First-principles data

r2SCAN predicts that La3RhC4 (C2/m) has a mean Bader basin volume (La) of 22.1 Å³, a mean Bader basin volume (Rh) of 21.2 Å³ and a mean Bader basin volume (C) of 13.9 Å³. r2SCAN gives Fe2CoB2 (P4/mbm) a mean Bader basin volume (Fe) of 8.9 Å³, a mean Bader basin volume (Co) of 9.9 Å³ and a mean Bader basin volume (B) of 7.8 Å³. r2SCAN+U gives Ca3CuNi2(PO4)4 (C2/c) a mean Bader basin volume (Ca) of 12.2 Å³, a mean Bader basin volume (Cu) of 11.3 Å³, a mean Bader basin volume (Ni) of 9.6 Å³, a mean Bader basin volume (P) of 2.8 Å³ and a mean Bader basin volume (O) of 15.0 Å³. r2SCAN gives Sc4Pd2Ga5 (P2/m) a mean Bader basin volume (Sc) of 11.5 Å³, a mean Bader basin volume (Pd) of 21.7 Å³ and a mean Bader basin volume (Ga) of 22.0 Å³. r2SCAN+rVV10 predicts that LaAuSnTe3 (Cmcm) has a mean Bader basin volume (La) of 22.6 Å³, a mean Bader basin volume (Au) of 25.9 Å³, a mean Bader basin volume (Sn) of 26.1 Å³ and a mean Bader basin volume (Te) of 36.5 Å³. r2SCAN predicts that BaTiSi2O7 (C2) has a mean Bader basin volume (Ba) of 21.6 Å³, a mean Bader basin volume (Ti) of 7.3 Å³, a mean Bader basin volume (Si) of 2.9 Å³ and a mean Bader basin volume (O) of 14.6 Å³. r2SCAN gives Nd3Ni6Si2 (Im-3m) a mean Bader basin volume (Nd) of 19.4 Å³, a mean Bader basin volume (Ni) of 13.7 Å³ and a mean Bader basin volume (Si) of 17.0 Å³. r2SCAN+rVV10 predicts that PtTeCl2 (P21/m) has a mean Bader basin volume (Pt) of 21.7 Å³, a mean Bader basin volume (Te) of 23.7 Å³ and a mean Bader basin volume (Cl) of 27.8 Å³. r2SCAN predicts that VCrGa (I4mm) has a mean Bader basin volume (V) of 11.8 Å³, a mean Bader basin volume (Cr) of 13.5 Å³ and a mean Bader basin volume (Ga) of 16.1 Å³. r2SCAN+rVV10 gives Sr4TlSb3O (I4/mcm) a mean Bader basin volume (Sr) of 20.8 Å³, a mean Bader basin volume (Tl) of 32.9 Å³, a mean Bader basin volume (Sb) of 46.7 Å³ and a mean Bader basin volume (O) of 19.2 Å³. r2SCAN gives Ir2ZnSi (P4/mmm) a mean Bader basin volume (Ir) of 18.0 Å³, a mean Bader basin volume (Zn) of 10.6 Å³ and a mean Bader basin volume (Si) of 6.8 Å³. r2SCAN+rVV10 predicts that C4H8ClNO2S (P21/c) has a mean Bader basin volume (C) of 9.5 Å³, a mean Bader basin volume (H) of 4.4 Å³, a mean Bader basin volume (O) of 17.5 Å³, a mean Bader basin volume (N) of 10.8 Å³, a mean Bader basin volume (S) of 22.1 Å³ and a mean Bader basin volume (Cl) of 32.0 Å³. r2SCAN gives Sr2MgAg2 (C2/m) a mean Bader basin volume (Sr) of 23.9 Å³, a mean Bader basin volume (Mg) of 13.7 Å³ and a mean Bader basin volume (Ag) of 44.0 Å³. r2SCAN predicts that Y2NiIrZn (Imm2) has a mean Bader basin volume (Y) of 15.7 Å³, a mean Bader basin volume (Ni) of 19.0 Å³, a mean Bader basin volume (Ir) of 27.8 Å³ and a mean Bader basin volume (Zn) of 17.7 Å³. r2SCAN gives Rb3Rh2IrSe6 (C2/m) a mean Bader basin volume (Rb) of 26.5 Å³, a mean Bader basin volume (Rh) of 16.8 Å³, a mean Bader basin volume (Ir) of 18.9 Å³ and a mean Bader basin volume (Se) of 26.2 Å³. r2SCAN+U gives Ag2ZnCoF6 (P21/c) a mean Bader basin volume (Ag) of 17.9 Å³, a mean Bader basin volume (Zn) of 8.2 Å³, a mean Bader basin volume (Co) of 8.8 Å³ and a mean Bader basin volume (F) of 12.0 Å³. r2SCAN predicts that PdRhF6 (R-3) has a mean Bader basin volume (Pd) of 12.7 Å³, a mean Bader basin volume (Rh) of 11.2 Å³ and a mean Bader basin volume (F) of 12.3 Å³. r2SCAN predicts that Sc4C2AsS (P-6m2) has a mean Bader basin volume (Sc) of 10.0 Å³, a mean Bader basin volume (C) of 18.1 Å³, a mean Bader basin volume (As) of 27.3 Å³ and a mean Bader basin volume (S) of 23.3 Å³. r2SCAN gives Y5NiIn2 (Pbam) a mean Bader basin volume (Y) of 19.5 Å³, a mean Bader basin volume (Ni) of 34.1 Å³ and a mean Bader basin volume (In) of 41.5 Å³. r2SCAN predicts that Sr2Pd(OH)8 (P21/c) has a mean Bader basin volume (Sr) of 16.7 Å³, a mean Bader basin volume (Pd) of 10.9 Å³, a mean Bader basin volume (O) of 14.9 Å³ and a mean Bader basin volume (H) of 2.0 Å³. r2SCAN gives Mg8Ir2Zn (C2/m) a mean Bader basin volume (Mg) of 7.1 Å³, a mean Bader basin volume (Ir) of 50.4 Å³ and a mean Bader basin volume (Zn) of 42.1 Å³. r2SCAN predicts that Ca3CoIn3Sn2 (P-62m) has a mean Bader basin volume (Ca) of 14.6 Å³, a mean Bader basin volume (Co) of 19.2 Å³, a mean Bader basin volume (In) of 27.7 Å³ and a mean Bader basin volume (Sn) of 38.3 Å³. r2SCAN predicts that Fe7Ge4 (P-6m2) has a mean Bader basin volume (Fe) of 11.4 Å³ and a mean Bader basin volume (Ge) of 16.0 Å³. r2SCAN gives Ba3Bi2ThO9 (P-3m1) a mean Bader basin volume (Ba) of 25.5 Å³, a mean Bader basin volume (Bi) of 14.3 Å³, a mean Bader basin volume (Th) of 17.1 Å³ and a mean Bader basin volume (O) of 15.6 Å³.